PBEsol predicts that MgO(001) surface (8.4 Å slab) has an electron affinity χ of 1.65 eV. When MgO (Fm-3m) is measured, the electron affinity is 1 eV. PBE+D3(BJ) predicts that a neutral S vacancy (site 1 of 3) in WMoS3Se in P3m1 (24-atom cell) has a mean outward NN displacement Δr around the defect of -0.050 Å and a greatest distance moved by any host atom of 0.060 Å. rVV10 predicts that a neutral Cu-site vacancy (site 1 of 2) in ordered CuIn₀.₂₅Ga₀.₇₅O₂ in No. 10 (simulation box of 32 atoms) has a M_tot per cell of 0.997 Bohr magnetons and a largest atomic spin magnetic moment of 0.141 Bohr magnetons. PBE predicts that the (001) surface of CoAs in Pnma (11.7 Å film) has a net spin moment of 0.00 Bohr magnetons per atom. revPBE gives B₂Te₅(100) surface in No. 87 (3.8 Å slab) (remark: doubtful: it includes the strain energy of another functional's geometry) an E_surf of 0.19 J m⁻². PBEsol predicts that CsOs₂O₆ in No. 227 (remark: doubtful: the average over energy may be far from the value at the Fermi level itself, and can even change the other way) has a density of states within about 0.4 eV of the Fermi energy of 0.616 states/eV per atom. PBEsol predicts that CrB-type YGe(100) surface (8.6 Å slab) (remark: doubtful: it includes the strain energy of another functional's geometry) has an E_surf of 1.68 J m⁻². SevenNet-0 (machine-learned potential) predicts that TiSi(110) surface in No. 225 (5.4 Å slab) has an E_surf of 1.76 J m⁻². PBE gives rock-salt YN(110) surface (3.5 Å slab) an E_surf of 1.58 J m⁻². r²SCAN gives C in R-3 a cell parameter a of 6.353 Å, a c of 3.871 Å, a crystallographic density Dx of 3.538 g/cm³, an average nearest-neighbor distance of 1.490 Å and a minimum interatomic distance excluding H atoms of 1.475 Å. Measurements on C (fcc) find a density of 3.515 g/cm³. vdW-DF-cx predicts that a substitutional Mn impurity at the Ti site in TiNb₂CN₂ in No. 164 (substituted fraction x = 1/4) has a density of states within about 0.4 eV of the Fermi energy of 0.415 states/eV per atom, an electron spin polarization in an energy window around EF of 0.29 %, a M_tot per cell of 4.144 Bohr magnetons and a largest atomic spin magnetic moment of 3.787 Bohr magnetons. PBEsol gives the (010) surface of Au2O3 in Fdd2 (9.7 Å film) an ionization potential (IP) of 6.18 eV.